Ru2Co (space group P-6m2), (11-20) surface, 6.6 Å film / r2SCAN+rVV10 (remark: doubtful: it includes the strain energy of another functional's geometry) / specific surface energy: 3.3 J/m^2
(110) intermetallic Ta$_5$Nb$_4$Ru surface (space group P4/mmm), 9.1-Å-thick slab / hybrid DFT (HSE06) / mean density of states in a window of roughly ±0.2 eV centred on E$_F$: 0.705 states/eV per atom
intermetallic Au$_4$CuGa$_2$ (space group Pbam) / DFT (PBEsol) (remark: without LO-TO splitting) / ω$_{max}$(Γ): 202 1/cm
intermetallic WFe$_4$Al (space group F-43m), Al$_{\mathrm{W}}^{×}$, 24-site supercell / PBEsol+DMFT / long-time d-shell moment in the paramagnet (maximum over sites): 1.072 μB / largest instantaneous d-shell magnetic moment: 2.037 μB
intermetallic Ti$_2$TaSn (space group P4/mmm), Ta$_{\mathrm{Ti}}^{×}$, vs. pure elements, 32 atoms/cell / DFT (LDA) (remark: doubtful: it includes the strain energy of another functional's geometry) / ΔE$_f$: 0.3 eV
intermetallic TaAu$_4$ (space group C2/m), Cr$_{\mathrm{Ta}}$, 1/6 substitution / v2-sregTM / mean density of states in a window of roughly ±0.4 eV centred on E$_F$: 0.573 states/eV per atom / electron spin polarization in an energy window around E$_F$: 6.31 % / net magnetic moment of the simulation cell (spin only): 4.457 μB / maximum site-projected spin moment: 3.756 μB
Sc2RuSn (space group P4/mmm), (110) surface, 6.8 Å film / DFT (r2SCAN) (remark: doubtful) / mean density of states in a window of roughly ±0.2 eV centred on E$_F$: 0.688 states/eV per atom
intermetallic Ru$_2$Al$_3$ (space group I4/mmm), As$_{\mathrm{Ru}}$, with 25% arsenic / vdW-DF / mean density of states in a window of roughly ±0.4 eV centred on E$_F$: 0.259 states/eV per atom
NbW$_2$S$_3$Se$_3$ (space group Cm) / r2SCAN+D3(BJ) / mass density: 7.443 g/cc / average nearest-neighbor distance: 2.447 Å / a-axis lattice constant: 12.69 Å / unit-cell edge length b: 3.295 Å / unit-cell edge length c: 9.868 Å / ∠(a, c) of the conventional cell: 120.9 degrees
ScPd4Au5 (space group P-1), (001) surface, 6.1 Å film / DFT (PBEsol) / specific surface energy: 1.5 J/m^2
barium strontium ruthenium oxide (BaSrRu$_2$O$_6$) (space group I-42m) / DFT (r2SCAN) / a-axis lattice constant: 5.602 Å / unit-cell edge length c: 8.007 Å / mass density: 6.912 g/cc / average nearest-neighbor distance: 2.130 Å / shortest interatomic distance d$_{min}$: 1.995 Å
vanadium tungsten tantalum sulfide (VW$_2$TaS$_8$) (space group P3m1), Va$_{\mathrm{S}}^{×}$ (site 2 of 8), 36-site supercell / MS-B86bl (remark: doubtful) / net magnetic moment of the simulation cell (spin only): 1.923 μB